r²SCAN+rVV10 run on Yb₈Si₁₁ (No. 44), (015) facet finished: surface formation energy = 1.3 J m-2
VASP (PBEsol with hybrid band edges) run on magnesium-doped CuScO₂ with a dopant concentration of 10^19.85 cm⁻³, grown at 835 °C with anion and copper shares of 0 and 0 respectively (remark: in holes, at the solubility limit) finished: base-10 logarithm of the doping limit per cm³ = 18.54